Computed values

Formula & Symmetry & Case & experiment & Theory & Result \\
\hline
TiVGe$_{4}$ (titanium vanadium germanide) & F222 & - & - & r2SCAN meta-GGA & density of states within about 0.2 eV of the Fermi level 0.424 states/eV per atom \\
zinc-blende GaP & F-43m & - & band gap 2.26 eV (approximate) & GGA-PBE & calculated band gap 1.58 eV \\
ZrCuSiAs & P4/nmm & neutral Cu-on-Si antisite, 32-atom cell, from the pure elements & - & GGA-PBEsol & formation energy 0.98 eV \\
IrCoAl2 & Fm-3m & (110) surface, 8.3 Å film & - & DFT-LDA & work function 5.02 eV \\
Sn$_{2}$SiGeO$_{8}$ & Immm & - & - & MACE-MPA-0 (machine-learned potential) & shear modulus (Hill average) 113.0 GPa; Young's modulus (Hill average) 286.3 GPa; highest zone-centre vibration of the computed cell 777.2 cm⁻¹; energy of mixing from SnSiO4 and SnGeO4 in the Cmmm structure 2.442 meV/atom \\
(110) face-centered cubic Li surface & - & 9.2 Å thick film & - & DFT-LDA & density of states within about 0.2 eV of the Fermi level 0.576 states/eV per atom \\
InAl$_{2}$NP$_{2}$ & P3m1 & - & - & GGA-PBE & volume 19.0 Å³ per atom \\
(11$\bar{2}$0) Ni$_{2}$PAs surface & P$\bar{6}$m2 & 5.2 Å thick film & - & PET-OMat-S (machine-learned potential) & surface energy 1.04 J/m² \\